DFT results

Co7Si18 [R-3m], (0001)-oriented surface
functional: RPBE
remark: on (0001), nearest to Si
RPBE energy barrier for dissociative chemisorption of H2(g): 0.55 eV
RPBE transition-state energy for H2 dissociation: 0.55 eV

LaNiGe3 [I4mm], (1 0 0)-oriented surface
functional: RPBE
remark: on (100), next to Ni
RPBE energy barrier for dissociative chemisorption of H2(g): 0.52 eV
RPBE transition-state energy for H2 dissociation: 0.52 eV

Li2MgPd2 [I4/mmm], (0 0 1)-oriented surface
functional: RPBE
remark: on (001), next to Li and Pd
RPBE energy barrier for dissociative chemisorption of H2(g): 0.84 eV
RPBE transition-state energy for H2 dissociation: 0.84 eV

Sr3Ni4 [R-3m], (0001)-oriented surface
functional: RPBE
remark: on (0001), next to Sr
RPBE energy barrier for dissociative chemisorption of H2(g): 0.44 eV
RPBE transition-state energy for H2 dissociation: 0.44 eV
DFT-RPBE energy of side-by-side H2 dissociation products: -0.79 eV

FeCoSi2 [P21], (100) surface
functional: the study of a molecule's splitting in DFT (RPBE, on a path from the gas that only a learned potential relaxed)
remark: on (100)
RPBE energy barrier for dissociative chemisorption of H2(g): 0.00 eV

KLiTa4Te3 [Cmcm], (0 1 0)-oriented surface
functional: RPBE
remark: on the K side of (010), nearest to Li and Te
RPBE energy barrier for dissociative chemisorption of H2(g): 1.75 eV
RPBE transition-state energy for H2 dissociation: 1.75 eV

Li7Ta11N16 [P2/m], (001) surface
functional: RPBE
remark: on (001), nearest to Li and N
RPBE energy barrier for dissociative chemisorption of H2(g): 0.45 eV
RPBE transition-state energy for H2 dissociation: 0.45 eV
DFT-RPBE energy of side-by-side H2 dissociation products: 0.34 eV

CoNi4Cu11 [R3m], (0001) surface
functional: RPBE
remark: on the second side of (0001), next to Cu
RPBE energy barrier for dissociative chemisorption of H2(g): 0.62 eV
RPBE transition-state energy for H2 dissociation: 0.62 eV
DFT-RPBE energy of side-by-side H2 dissociation products: 0.08 eV

La5Au2Bi3Sb2 [P-3m1], (01-14)-oriented surface
functional: RPBE
remark: on (01−14), next to Au and La
RPBE energy barrier for dissociative chemisorption of H2(g): 0.18 eV
RPBE transition-state energy for H2 dissociation: 0.18 eV
DFT-RPBE energy of side-by-side H2 dissociation products: -0.09 eV

Al3C [R-3m], (10-14)-oriented surface
functional: RPBE
remark: on (10−14), nearest to Al
RPBE energy barrier for dissociative chemisorption of H2(g): 0.75 eV
RPBE transition-state energy for H2 dissociation: 0.75 eV

NiCu2ZnSb2 [I212121], (012) surface
functional: RPBE
remark: on (012), next to Cu and Ni
RPBE energy barrier for dissociative chemisorption of H2(g): 0.43 eV
RPBE transition-state energy for H2 dissociation: 0.43 eV

K2Au3Si4O8 [P6/mmm], (0001)-oriented surface
functional: RPBE
remark: on the K side of (0001), next to Au and K
RPBE energy barrier for dissociative chemisorption of H2(g): 1.61 eV
RPBE transition-state energy for H2 dissociation: 1.61 eV
DFT-RPBE energy of side-by-side H2 dissociation products: 1.16 eV

Pd5AuSn2 [P4/mmm], (1 1 2)-oriented surface
functional: RPBE
remark: on (112), next to Pd
RPBE energy barrier for dissociative chemisorption of H2(g): 0.43 eV
RPBE transition-state energy for H2 dissociation: 0.43 eV
DFT-RPBE energy of side-by-side H2 dissociation products: -0.45 eV

CoNi8Cu6 [P-3m1], (0001)-oriented surface
functional: RPBE
remark: on (0001), next to Cu
RPBE energy barrier for dissociative chemisorption of H2(g): 0.79 eV
RPBE transition-state energy for H2 dissociation: 0.79 eV
DFT-RPBE energy of side-by-side H2 dissociation products: 0.18 eV

Y4Ga2O9 [P21/c], (2 0 -1)-oriented surface
functional: RPBE
remark: on (20−1), next to O and Y
RPBE energy barrier for dissociative chemisorption of H2(g): 0.21 eV
RPBE transition-state energy for H2 dissociation: 0.21 eV